At the r²SCAN on HSE06 geometries level, a defect pair of vanadium replacing silicon and boron replacing silicon in 4H-SiC (4H polytype, charge -1, spin 1/2, on the hexagonal site of Si and the quasi-cubic site of Si, about C1 symmetry, nucleus: C with 3 Si at 1.87 to 1.88 Å and 1 V at 2.02 Å, 2.02 Å from the atom with the most spin) (remark: in a test radical the isotropic part was over 25% off the all-electron value) shows an isotropic ¹³C hyperfine coupling a of -16.6 MHz and an axial ¹³C hyperfine coupling b (A∥ = a + 2b) of 0.87 MHz.
According to HSE, a nearest-neighbor V_C–Sn_C pair in diamond (C) (charge +1, spin 1/2, about C2h symmetry, nucleus: C with 4 C at 1.52 to 1.55 Å, 2.41 Å from the atom with the most spin, mean of 4 alike) has an isotropic ¹³C hyperfine coupling a of 9.17 MHz, an axial ¹³C hyperfine coupling b (A∥ = a + 2b) of 2.46 MHz, a net spin on the atom (in its Voronoi cell) of 0.016 electrons, a net s spin on the atom (in its PAW sphere) of 0.002 electrons and a net p spin on the atom (in its PAW sphere) of 0.011 electrons.